Crystal & Case & Theory & Remark & Overall ΔE per removed atom [eV] \\
\hline
(10$\bar{1}$0) LaCl$_3$ & reaction La* + 3 Cl* + 3 CH3SH(g) → La vacancy + La(SCH3)3(g) + 3 HCl(g) at a top La atom (originally bonded to 8 Cl), 1.96 nm² surface cell & RPBE//r2SCAN+rVV10 & r2SCAN+rVV10 missed its lab check on which materials etch & 4.89 \\
(100) HfF$_4$ & reaction Hf* + 4 F* + 2 NH3(g) → Hf vacancy + HfF2(NH2)2(g) + 2 HF(g) at a top Hf atom (originally bonded to 6 F), 1.52 nm² surface cell & ωB97M-V//r2SCAN+rVV10 & r2SCAN+rVV10 missed its lab check on which materials etch & 6.00 \\
fluorine-terminated m-ZrO$_2$($\bar{1}$11) with a F surface density of 18.0 nm⁻² & reaction Zr* + 4 F* + 2 PEt3(g) → Zr vacancy + ZrF4(PEt3)2(g) at a top Zr atom (originally bonded to 6 F; already out on the surface, 6.4 Å from its lattice site), reconstructed surface, 1.33 nm² cell & rev-vdW-DF2//r2SCAN+rVV10 & not checked against measurements; the surface has many rebuilt forms, and lower ones may exist; the surface is metastable, as it has a lower form & 0.43 \\
(001) SnF$_4$ & reaction Sn* + 4 F* + 4 HI(g) → Sn vacancy + SnI4(g) + 4 HF(g) at a top Sn atom (originally bonded to 6 F), 1.65 nm² surface cell & ωB97M-V//r2SCAN+rVV10 & r2SCAN+rVV10 missed its lab check on which materials etch & 1.71 \\
β-ZrF$_4$(100) decorated with a single ZrF$_4$ unit & reaction Zr* + 4 F* + 3 Hdmae(g) → ZrF(dmae)3(g) + 3 HF(g) (dmae = 2-dimethylaminoethoxide) at the added Zr atom (originally bonded to 6 F), 1.54 nm² surface cell & ωB97M-V//r2SCAN+rVV10 & r2SCAN+rVV10 missed its lab check on which materials etch & 1.97 \\